Calculated properties

silicon, N_Si-Se_Si associate, charge 0, spin 1/2, about C3v symmetry, nucleus: Si with 4 Si at 2.35 to 2.37 Å, 3.75 Å from the atom with the most spin, mean of 6 alike
functional: HSE
remark: the cell is far too small for this state; sensitive to the k-mesh; the isotropic part lacks core polarization
²⁹Si Fermi contact term: -13.6 MHz
axial spin-dipolar term b of the ²⁹Si A-tensor (A∥ = a_iso + 2b): -0.59 MHz

4H-SiC [P63mc], Ta on Si's site, 4H polytype, charge -1, spin 1, on the quasi-cubic site of Si, about C3v symmetry, nucleus: Si with 4 C at 1.83 to 1.90 Å, 3.14 Å from the atom with the most spin, mean of 6 alike
functional: r²SCAN on HSE06 geometries
remark: the isotropic part lacks core polarization
²⁹Si Fermi contact term: -30.7 MHz
axial spin-dipolar term b of the ²⁹Si A-tensor (A∥ = a_iso + 2b): -1.21 MHz

β-Si3N4 [P63/m], C on Si's site next to Ti on Si's site, charge -1, spin 1/2, about Cs symmetry, nucleus: Si with 4 N at 1.73 to 1.74 Å, 4.74 Å from the atom with the most spin
functional: r²SCAN on HSE06 geometries
remark: the isotropic part lacks core polarization
²⁹Si Fermi contact term: -7.12 MHz
axial spin-dipolar term b of the ²⁹Si A-tensor (A∥ = a_iso + 2b): -0.49 MHz